First-principles data

monoclinic Br₅Na₄Rb [C2/m] | r2SCAN+rVV10 shifted to the HSE06 gap | refractive index at long wavelengths 1.67 | electronic permittivity 2.80 | refractive index at 589 nm 1.70 | birefringence at long wavelengths 0.004 | birefringence at 589 nm 0.005 | Abbe number 36